Computed values

[DFT-r2SCAN] Mo-terminated A15 Mo3Si(001) / 7 F atoms per nm² / Mo2Si-terminated A15 Mo3Si(001) junction, stack given from the bottom upwards, close-packed rows aligned (remark: this method missed its lab check; an idealized interface; a lower structure may exist): work of separation (at the weakest cut) = 2.24 J/m²